GdLuO3 in Pnma, (001) surface, 8.4 Å film; HSE06; ionization energy: 6.35 eV